Relaxed structures from a DFT study of interstitial H near the interface of pseudomorphic Si on Si0.75Ge0.25(001)

They can include metastable forms and reference structures, such as a clean host or a free molecule. Learned potentials proposed many of the starting structures, and made any amorphous part.

A periodic cell (Ge30HSi210, charge -1), relaxed in r2SCAN:
241
Lattice="12.287 0 0 0 12.287 0 0 0 32.6992" pbc="T T T"
Si 7.988 0.604 0.691
Si 11.671 1.871 0.696
Si 3.066 3.061 0.714
Si 6.742 4.326 0.694
Ge 10.439 5.527 0.718
Si 1.846 6.747 0.711
Si 5.52 7.999 0.709
Ge 9.205 9.22 0.717
Ge 0.634 10.406 0.694
Si 4.309 11.672 0.717
Ge 0.014 0.027 2.082
Si 3.694 1.226 2.073
Ge 7.377 2.465 2.079
Si 11.07 3.667 2.099
Si 2.43 4.896 2.055
Si 6.162 6.165 2.051
Si 9.839 7.377 2.114
Si 1.241 8.559 2.1
Si 4.902 9.829 2.081
Si 8.552 11.08 2.082
Si 5.52 1.812 3.448
Si 0.609 4.315 3.444
Ge 4.288 5.546 3.425
Si 7.984 6.772 3.425
Si 3.068 9.217 3.449
Si 6.733 10.448 3.446
Si 1.884 0.613 3.451
Si 9.248 3.058 3.463
Si 11.687 7.969 3.46
Ge 10.404 11.675 3.482
Si 6.144 0 4.817
Ge 1.226 2.456 4.841
Ge 8.611 4.922 4.832
Si 0.004 6.134 4.831
Si 3.646 7.386 4.818
Si 7.362 8.596 4.769
Si 11.076 9.801 4.806
Si 2.489 11.071 4.799
Si 9.81 1.254 4.87
Ge 4.915 3.658 4.855
Si 7.961 0.643 6.192
Si 11.648 1.841 6.231
Si 6.769 4.291 6.233
Si 10.479 5.517 6.219
Si 1.837 6.745 6.191
Ge 5.53 7.956 6.175
Ge 9.22 9.169 6.169
Ge 0.628 10.459 6.192
Si 4.3 11.712 6.168
Si 3.059 3.076 6.252
Si 1.226 8.575 7.547
Si 0.002 0.027 7.598
Si 3.688 1.226 7.571
Si 7.371 2.458 7.579
Si 11.067 3.68 7.589
Si 2.451 4.924 7.58
Si 6.138 6.108 7.586
Si 9.811 7.321 7.574
Ge 4.926 9.87 7.566
Ge 8.611 11.074 7.579
Si 1.852 0.632 8.939
Si 5.522 1.856 8.922
Si 9.22 3.055 8.935
Si 0.619 4.306 8.949
Si 4.296 5.503 8.936
Si 7.978 6.723 8.922
Ge 11.661 7.989 8.947
Ge 3.041 9.209 8.963
Si 6.773 10.432 8.964
Si 10.473 11.685 8.967
Ge 6.174 0.017 10.316
Si 9.819 1.22 10.305
Si 1.267 2.475 10.299
Si 4.906 3.671 10.293
Si 8.571 4.888 10.265
Si 0.02 6.134 10.324
Ge 7.351 8.561 10.345
Si 11.053 9.855 10.344
Si 2.407 11.082 10.313
Ge 3.734 7.336 10.379
Si 6.758 4.262 11.617
Si 8.023 0.63 11.721
Ge 11.694 1.816 11.67
Si 3.075 3.088 11.688
Ge 10.408 5.561 11.665
Si 1.828 6.742 11.708
Si 9.219 9.243 11.694
Si 0.613 10.44 11.694
Ge 4.266 11.67 11.699
Si 5.597 7.812 11.821
Si 7.379 2.484 13.033
Si 1.263 8.608 13.04
Si 3.643 1.248 13.061
Ge 11.044 3.688 13.096
Si 2.442 4.918 13.065
Si 9.806 7.426 13.057
Ge 4.945 9.761 13.079
Si 8.609 11.066 13.065
Si 0.007 12.25 13.078
Si 6.239 5.859 13.274
H 6.677 4.568 14.237
Si 1.839 0.59 14.423
Ge 5.518 1.862 14.425
Si 9.158 3.112 14.438
Si 0.636 4.299 14.428
Ge 11.678 8.025 14.415
Si 10.444 11.666 14.422
Si 4.232 5.542 14.461
Si 8.029 6.817 14.462
Si 3.059 9.209 14.452
Si 6.786 10.466 14.451
Ge 9.804 1.243 15.797
Ge 1.237 2.449 15.818
Si 4.908 3.731 15.808
Si 8.585 4.95 15.796
Ge 0.015 6.132 15.83
Si 3.668 7.384 15.81
Si 7.39 8.636 15.806
Si 11.048 9.866 15.819
Si 2.453 11.054 15.794
Si 6.133 12.278 15.808
Si 5.534 7.997 17.144
Si 7.947 0.612 17.183
Si 11.658 1.851 17.198
Si 3.107 3.08 17.188
Si 6.753 4.328 17.152
Si 10.416 5.516 17.182
Si 1.87 6.773 17.203
Si 9.217 9.232 17.175
Si 0.612 10.46 17.162
Si 4.29 11.67 17.156
Si 12.283 0.005 18.53
Si 3.687 1.226 18.524
Si 7.36 2.479 18.514
Si 11.054 3.695 18.541
Si 2.464 4.915 18.537
Si 6.142 6.158 18.516
Si 9.83 7.379 18.52
Si 1.224 8.617 18.528
Si 4.91 9.83 18.511
Si 8.594 11.067 18.532
Si 1.843 0.619 19.877
Si 5.528 1.848 19.874
Si 9.205 3.075 19.876
Si 0.615 4.308 19.882
Si 4.306 5.539 19.878
Si 7.983 6.771 19.871
Si 11.668 7.996 19.875
Si 3.071 9.226 19.874
Si 6.749 10.446 19.874
Si 10.438 11.68 19.88
Si 6.142 0.005 21.226
Si 9.825 1.235 21.231
Si 1.229 2.463 21.229
Si 4.915 3.692 21.227
Si 8.595 4.923 21.223
Si 12.285 6.152 21.229
Si 3.683 7.38 21.227
Si 7.367 8.607 21.229
Si 11.053 9.835 21.231
Si 2.457 11.065 21.23
Si 7.984 0.615 22.581
Si 11.671 1.849 22.579
Si 3.071 3.079 22.579
Si 6.757 4.305 22.579
Si 10.44 5.535 22.576
Si 1.84 6.766 22.58
Si 5.525 7.992 22.58
Si 9.21 9.221 22.582
Si 0.611 10.449 22.58
Si 4.3 11.68 22.58
Si 12.284 0.006 23.932
Si 3.685 1.236 23.932
Si 7.371 2.46 23.93
Si 11.056 3.692 23.931
Si 2.454 4.921 23.93
Si 6.141 6.147 23.931
Si 9.826 7.376 23.931
Si 1.225 8.607 23.933
Si 4.913 9.836 23.931
Si 8.599 11.062 23.936
Si 1.841 0.621 25.282
Si 5.528 1.847 25.282
Si 9.214 3.074 25.282
Si 0.612 4.307 25.283
Si 4.298 5.533 25.282
Si 7.985 6.759 25.283
Si 11.669 7.99 25.284
Si 3.069 9.222 25.281
Si 6.755 10.447 25.285
Si 10.443 11.678 25.286
Si 6.14 0.003 26.635
Si 9.828 1.233 26.639
Si 1.227 2.464 26.636
Si 4.913 3.689 26.633
Si 8.597 4.914 26.635
Si 12.284 6.148 26.637
Si 3.684 7.377 26.631
Si 7.372 8.602 26.634
Si 11.057 9.833 26.636
Si 2.456 11.065 26.634
Si 7.982 0.617 27.987
Si 11.673 1.849 27.99
Si 3.072 3.077 27.986
Si 6.753 4.3 27.987
Si 10.439 5.528 27.987
Si 1.843 6.763 27.985
Si 5.528 7.986 27.981
Si 9.213 9.219 27.988
Si 0.615 10.448 27.985
Si 4.297 11.677 27.988
Si 0.004 0.004 29.337
Si 3.685 1.235 29.342
Si 7.365 2.456 29.342
Si 11.056 3.689 29.347
Si 2.458 4.921 29.336
Si 6.134 6.143 29.336
Si 9.823 7.371 29.335
Si 1.231 8.606 29.337
Si 4.916 9.828 29.331
Si 8.599 11.063 29.34
Si 1.844 0.617 30.694
Si 5.524 1.845 30.702
Si 9.208 3.069 30.693
Si 0.62 4.306 30.691
Si 4.295 5.532 30.698
Si 7.975 6.759 30.684
Si 11.67 7.983 30.678
Si 3.081 9.212 30.688
Si 6.753 10.446 30.688
Si 10.447 11.681 30.686
Si 1.23 2.462 32.046
Si 8.573 4.912 32.03
Si 0.018 6.155 32.036
Si 7.342 8.595 32.033
Si 11.055 9.827 32.013
Si 2.495 11.063 32.032
Si 6.143 12.284 32.049
Si 9.832 1.23 32.051
Si 4.902 3.689 32.055
Si 3.683 7.373 32.057

A periodic cell (Ge30HSi210, charge -1), relaxed in r2SCAN:
241
Lattice="12.287 0 0 0 12.287 0 0 0 32.6992" pbc="T T T"
Si 7.986 0.604 0.692
Si 11.668 1.87 0.696
Si 3.064 3.06 0.714
Si 6.74 4.326 0.694
Ge 10.438 5.526 0.718
Si 1.845 6.746 0.713
Si 5.519 7.998 0.71
Ge 9.204 9.219 0.718
Ge 0.632 10.405 0.695
Si 4.306 11.672 0.719
Ge 0.01 0.025 2.083
Si 3.69 1.226 2.076
Ge 7.374 2.465 2.078
Si 11.068 3.666 2.099
Si 2.427 4.895 2.057
Si 6.159 6.164 2.051
Si 9.838 7.376 2.115
Si 1.239 8.558 2.103
Si 4.9 9.828 2.082
Si 8.549 11.079 2.083
Si 5.516 1.814 3.448
Si 0.605 4.313 3.445
Ge 4.285 5.546 3.426
Si 7.982 6.772 3.424
Si 6.73 10.448 3.448
Si 1.878 0.615 3.454
Si 9.245 3.059 3.462
Si 11.685 7.967 3.462
Si 3.066 9.219 3.452
Ge 10.399 11.675 3.483
Si 6.14 0.003 4.818
Ge 1.218 2.456 4.847
Ge 8.607 4.922 4.832
Si 0 6.131 4.832
Si 3.642 7.385 4.82
Si 7.358 8.595 4.768
Si 11.07 9.799 4.806
Si 2.486 11.074 4.801
Si 9.807 1.256 4.869
Ge 4.911 3.659 4.856
Si 7.958 0.649 6.19
Si 11.637 1.842 6.239
Si 6.765 4.292 6.234
Si 10.475 5.515 6.221
Si 1.834 6.741 6.192
Ge 5.527 7.955 6.175
Ge 9.214 9.165 6.17
Ge 0.622 10.461 6.189
Si 4.296 11.721 6.17
Si 3.054 3.076 6.254
Si 1.212 8.572 7.539
Si 12.284 0.026 7.599
Si 3.686 1.234 7.58
Si 7.366 2.462 7.582
Si 11.054 3.683 7.6
Si 2.446 4.921 7.585
Si 6.132 6.107 7.588
Si 9.803 7.315 7.576
Ge 4.921 9.874 7.559
Ge 8.614 11.081 7.57
Si 1.845 0.635 8.941
Si 5.521 1.869 8.933
Si 4.295 5.494 8.941
Si 7.973 6.71 8.929
Ge 11.652 7.987 8.949
Ge 3.025 9.219 8.944
Si 6.769 10.455 8.946
Si 9.205 3.059 8.951
Si 0.613 4.303 8.954
Si 10.47 11.681 8.969
Ge 6.173 0.025 10.317
Si 9.819 1.218 10.305
Si 1.26 2.474 10.306
Si 4.908 3.678 10.324
Si 8.55 4.885 10.303
Si 0.009 6.132 10.323
Ge 3.691 7.337 10.35
Ge 7.376 8.59 10.311
Si 2.393 11.078 10.305
Si 11.047 9.851 10.35
Si 8.025 0.638 11.716
Ge 11.688 1.815 11.679
Si 3.069 3.084 11.697
Si 6.737 4.29 11.696
Ge 10.406 5.552 11.674
Si 1.811 6.739 11.711
Si 5.556 7.941 11.722
Si 9.216 9.24 11.71
Si 0.606 10.439 11.698
Ge 4.252 11.676 11.68
Si 1.244 8.605 13.044
Si 3.623 1.228 13.06
Si 7.369 2.465 13.058
Ge 11.041 3.684 13.113
Si 2.437 4.92 13.064
Si 6.136 6.112 13.088
Si 9.776 7.401 13.07
Ge 4.921 9.799 13.095
Si 8.602 11.07 13.07
Si 0 12.247 13.086
Si 1.825 0.591 14.433
Ge 5.511 1.765 14.412
Si 0.641 4.29 14.44
Si 4.251 5.587 14.409
Si 7.968 6.747 14.445
Ge 11.657 8.014 14.422
Si 10.44 11.659 14.429
Si 9.155 3.094 14.457
Si 3.04 9.208 14.461
Si 6.793 10.437 14.461
H 6.476 4.225 14.629
Si 5.189 3.805 15.613
Ge 9.815 1.232 15.811
Ge 1.283 2.46 15.838
Si 8.59 4.927 15.822
Ge 0.03 6.13 15.834
Si 3.672 7.385 15.809
Si 7.385 8.59 15.801
Si 11.046 9.859 15.823
Si 2.45 11.058 15.799
Si 6.134 12.232 15.828
Si 3.238 3.123 17.091
Si 7.949 0.604 17.19
Si 11.682 1.852 17.192
Si 6.8 4.329 17.233
Si 10.431 5.519 17.177
Si 1.885 6.76 17.207
Si 5.533 7.987 17.154
Si 9.213 9.213 17.17
Si 0.612 10.454 17.166
Si 4.285 11.664 17.173
Si 0.005 0.004 18.53
Si 3.692 1.26 18.49
Si 7.371 2.458 18.548
Si 11.062 3.689 18.537
Si 2.491 4.882 18.506
Si 6.144 6.161 18.547
Si 9.835 7.372 18.523
Si 1.232 8.609 18.526
Si 4.909 9.822 18.519
Si 8.593 11.053 18.529
Si 1.863 0.624 19.86
Si 5.521 1.836 19.878
Si 9.222 3.064 19.886
Si 0.635 4.306 19.865
Si 4.298 5.532 19.883
Si 7.991 6.773 19.884
Si 11.676 7.989 19.875
Si 3.072 9.218 19.881
Si 6.75 10.44 19.878
Si 10.444 11.671 19.875
Si 6.142 -0.001 21.23
Si 9.836 1.224 21.236
Si 1.235 2.459 21.22
Si 4.918 3.686 21.228
Si 8.602 4.916 21.226
Si 0.006 6.141 21.223
Si 3.682 7.372 21.233
Si 7.375 8.607 21.239
Si 11.06 9.83 21.229
Si 2.462 11.068 21.224
Si 7.988 0.611 22.581
Si 11.682 1.843 22.578
Si 3.073 3.074 22.578
Si 6.76 4.3 22.579
Si 10.447 5.53 22.575
Si 1.84 6.761 22.583
Si 5.528 7.987 22.582
Si 9.219 9.221 22.587
Si 0.618 10.448 22.577
Si 4.301 11.673 22.583
Si 0.004 0.002 23.933
Si 3.687 1.231 23.931
Si 7.374 2.456 23.931
Si 11.061 3.687 23.928
Si 2.456 4.915 23.931
Si 6.144 6.142 23.931
Si 9.831 7.371 23.931
Si 1.226 8.604 23.932
Si 4.914 9.83 23.934
Si 8.604 11.061 23.939
Si 1.845 0.617 25.285
Si 5.53 1.843 25.282
Si 9.217 3.07 25.281
Si 0.614 4.302 25.284
Si 4.3 5.528 25.282
Si 7.988 6.756 25.282
Si 11.671 7.988 25.285
Si 3.07 9.217 25.283
Si 6.757 10.444 25.285
Si 10.447 11.677 25.288
Si 6.141 0 26.636
Si 9.831 1.232 26.641
Si 1.229 2.461 26.637
Si 4.914 3.685 26.633
Si 8.599 4.911 26.635
Si 12.285 6.144 26.637
Si 3.685 7.372 26.631
Si 7.374 8.599 26.634
Si 11.058 9.831 26.637
Si 2.458 11.061 26.635
Si 7.983 0.614 27.988
Si 11.674 1.847 27.992
Si 3.073 3.074 27.987
Si 6.755 4.297 27.987
Si 10.441 5.526 27.987
Si 1.844 6.76 27.986
Si 5.529 7.983 27.981
Si 9.214 9.217 27.988
Si 0.616 10.445 27.986
Si 4.299 11.674 27.989
Si 0.004 0.001 29.338
Si 3.685 1.232 29.343
Si 7.365 2.454 29.342
Si 11.057 3.688 29.348
Si 2.458 4.918 29.338
Si 6.135 6.14 29.336
Si 9.823 7.369 29.335
Si 1.232 8.604 29.338
Si 4.917 9.825 29.332
Si 8.599 11.061 29.341
Si 1.844 0.615 30.695
Si 5.524 1.844 30.702
Si 9.208 3.068 30.694
Si 0.62 4.304 30.692
Si 4.295 5.531 30.698
Si 7.975 6.758 30.684
Si 11.67 7.982 30.679
Si 3.081 9.21 30.69
Si 6.752 10.445 30.689
Si 10.446 11.68 30.687
Si 1.229 2.46 32.047
Si 8.572 4.911 32.031
Si 0.018 6.154 32.038
Si 7.342 8.594 32.034
Si 11.053 9.825 32.014
Si 2.493 11.062 32.033
Si 9.83 1.228 32.051
Si 4.9 3.687 32.056
Si 3.683 7.372 32.058
Si 6.141 12.283 32.05

A periodic cell (Ge30HSi210, charge -1), relaxed in r2SCAN:
241
Lattice="12.287 0 0 0 12.287 0 0 0 32.6992" pbc="T T T"
Si 7.988 0.604 0.69
Si 11.671 1.87 0.695
Si 3.067 3.06 0.713
Si 6.743 4.326 0.693
Ge 10.44 5.526 0.716
Si 1.847 6.746 0.711
Si 5.521 7.998 0.709
Ge 9.207 9.219 0.717
Ge 0.635 10.405 0.694
Si 4.31 11.671 0.717
Ge 0.014 0.026 2.082
Si 3.695 1.226 2.073
Ge 7.379 2.465 2.076
Si 11.072 3.667 2.097
Si 2.432 4.896 2.055
Si 6.164 6.165 2.05
Si 9.842 7.376 2.113
Si 1.243 8.559 2.101
Si 4.904 9.828 2.082
Si 8.553 11.08 2.082
Si 5.521 1.814 3.446
Si 0.61 4.315 3.443
Ge 4.29 5.547 3.425
Si 7.986 6.773 3.424
Si 6.734 10.448 3.447
Si 1.883 0.614 3.451
Si 9.25 3.06 3.46
Si 11.689 7.968 3.46
Si 3.07 9.219 3.451
Ge 10.404 11.676 3.481
Si 6.145 0.003 4.815
Ge 1.226 2.457 4.842
Ge 8.615 4.923 4.831
Si 0.007 6.134 4.831
Si 3.649 7.387 4.819
Si 7.365 8.596 4.769
Si 11.075 9.8 4.804
Si 2.489 11.074 4.8
Si 9.814 1.258 4.867
Ge 4.918 3.659 4.854
Si 7.963 0.651 6.186
Si 11.648 1.844 6.234
Si 6.772 4.293 6.231
Si 10.483 5.516 6.219
Si 1.841 6.744 6.192
Ge 5.533 7.958 6.175
Ge 9.222 9.166 6.171
Ge 0.624 10.463 6.189
Si 4.301 11.72 6.167
Si 3.061 3.077 6.25
Si 1.218 8.577 7.539
Si 0.004 0.03 7.599
Si 3.69 1.233 7.575
Si 7.373 2.463 7.58
Si 11.071 3.685 7.595
Si 2.455 4.921 7.582
Si 6.14 6.109 7.586
Si 9.818 7.317 7.578
Ge 4.927 9.876 7.561
Ge 8.621 11.085 7.567
Si 1.851 0.64 8.941
Si 5.524 1.871 8.928
Si 9.221 3.058 8.938
Si 4.303 5.495 8.94
Si 7.983 6.711 8.924
Ge 3.03 9.225 8.947
Si 6.778 10.459 8.944
Si 0.626 4.306 8.956
Ge 11.668 7.982 8.955
Si 10.475 11.686 8.969
Ge 6.172 0.028 10.316
Si 9.827 1.226 10.308
Si 1.279 2.481 10.31
Si 4.902 3.672 10.32
Si 8.582 4.885 10.287
Si 0.044 6.133 10.337
Ge 3.681 7.334 10.348
Ge 7.389 8.594 10.306
Si 11.055 9.854 10.344
Si 2.401 11.087 10.308
Si 8.025 0.636 11.716
Ge 11.702 1.821 11.676
Si 3.068 3.119 11.716
Si 6.757 4.287 11.652
Ge 10.428 5.561 11.666
Si 5.551 7.95 11.695
Si 9.229 9.241 11.707
Si 0.612 10.437 11.693
Ge 4.258 11.681 11.692
Si 1.844 6.703 11.753
Si 7.385 2.478 13.046
Si 6.193 6.127 13.011
Si 1.254 8.6 13.031
Si 3.639 1.256 13.054
Ge 11.073 3.699 13.105
Si 9.796 7.405 13.066
Ge 4.925 9.794 13.101
Si 8.608 11.07 13.068
Si 0.011 12.248 13.079
Si 2.593 4.95 13.154
Si 1.841 0.593 14.427
Ge 5.52 1.822 14.428
Si 9.181 3.101 14.443
Si 0.694 4.319 14.403
Si 7.974 6.757 14.424
Ge 11.671 8.021 14.412
Si 10.449 11.661 14.424
Si 3.029 9.211 14.456
Si 6.798 10.444 14.459
Si 4.571 5.623 14.634
H 5.865 6.08 15.606
Ge 9.801 1.228 15.805
Ge 1.225 2.456 15.806
Si 4.915 3.648 15.847
Si 8.573 4.927 15.799
Ge 0.008 6.121 15.816
Si 3.642 7.417 15.832
Si 7.372 8.588 15.793
Si 11.045 9.857 15.819
Si 2.449 11.06 15.798
Si 6.141 12.252 15.818
Si 5.521 7.984 17.143
Si 7.948 0.597 17.194
Si 11.657 1.846 17.195
Si 3.086 3.061 17.191
Si 6.748 4.302 17.163
Si 10.409 5.509 17.168
Si 1.847 6.773 17.198
Si 9.204 9.211 17.157
Si 0.609 10.455 17.163
Si 4.29 11.66 17.164
Si 12.282 0 18.529
Si 3.689 1.216 18.529
Si 7.37 2.463 18.527
Si 11.043 3.687 18.535
Si 2.465 4.915 18.529
Si 6.133 6.148 18.507
Si 9.821 7.368 18.514
Si 1.22 8.614 18.531
Si 4.919 9.823 18.518
Si 8.589 11.045 18.527
Si 1.842 0.61 19.879
Si 5.531 1.84 19.879
Si 9.208 3.061 19.886
Si 0.612 4.303 19.871
Si 4.306 5.532 19.879
Si 7.973 6.759 19.867
Si 11.662 7.988 19.872
Si 3.072 9.222 19.873
Si 6.747 10.444 19.882
Si 10.435 11.667 19.875
Si 6.143 0.001 21.233
Si 9.828 1.222 21.234
Si 1.226 2.458 21.225
Si 4.912 3.684 21.227
Si 8.594 4.915 21.222
Si 12.283 6.145 21.224
Si 3.681 7.375 21.225
Si 7.365 8.599 21.227
Si 11.048 9.827 21.229
Si 2.454 11.056 21.232
Si 7.985 0.612 22.585
Si 11.672 1.84 22.58
Si 3.068 3.072 22.577
Si 6.755 4.299 22.578
Si 10.439 5.528 22.574
Si 1.839 6.759 22.577
Si 5.523 7.986 22.579
Si 9.207 9.214 22.581
Si 0.608 10.441 22.579
Si 4.298 11.673 22.581
Si 3.682 1.23 23.93
Si 7.371 2.457 23.932
Si 11.055 3.686 23.928
Si 2.453 4.915 23.928
Si 6.139 6.142 23.93
Si 9.826 7.369 23.93
Si 1.224 8.6 23.932
Si 4.912 9.829 23.931
Si 8.597 11.056 23.936
Si 12.285 12.285 23.933
Si 1.841 0.615 25.283
Si 5.526 1.842 25.281
Si 9.214 3.07 25.283
Si 0.611 4.301 25.281
Si 4.297 5.528 25.28
Si 7.984 6.754 25.282
Si 11.668 7.985 25.283
Si 3.068 9.216 25.281
Si 6.753 10.441 25.285
Si 10.442 11.672 25.286
Si 6.139 -0.001 26.635
Si 9.828 1.229 26.639
Si 1.226 2.459 26.635
Si 4.912 3.684 26.632
Si 8.597 4.911 26.635
Si 12.283 6.143 26.636
Si 3.683 7.372 26.63
Si 7.372 8.598 26.634
Si 11.057 9.829 26.636
Si 2.456 11.059 26.634
Si 7.981 0.613 27.986
Si 11.673 1.846 27.99
Si 3.072 3.073 27.985
Si 6.753 4.296 27.986
Si 10.439 5.525 27.987
Si 1.842 6.759 27.984
Si 5.527 7.982 27.98
Si 9.213 9.215 27.987
Si 0.615 10.444 27.985
Si 4.297 11.673 27.988
Si 0.004 0.001 29.337
Si 3.685 1.232 29.341
Si 7.365 2.454 29.341
Si 11.057 3.687 29.346
Si 2.458 4.918 29.336
Si 6.135 6.139 29.335
Si 9.823 7.368 29.335
Si 1.232 8.603 29.337
Si 4.917 9.825 29.33
Si 8.599 11.06 29.34
Si 1.845 0.614 30.693
Si 5.524 1.843 30.701
Si 9.208 3.067 30.692
Si 0.621 4.304 30.691
Si 4.295 5.53 30.697
Si 7.975 6.758 30.683
Si 11.671 7.981 30.677
Si 3.082 9.21 30.688
Si 6.753 10.444 30.687
Si 10.447 11.679 30.685
Si 9.833 1.228 32.05
Si 1.231 2.46 32.045
Si 8.574 4.911 32.029
Si 0.019 6.154 32.036
Si 7.344 8.594 32.033
Si 11.056 9.825 32.012
Si 2.496 11.061 32.031
Si 6.143 12.283 32.049
Si 4.902 3.687 32.054
Si 3.685 7.372 32.057
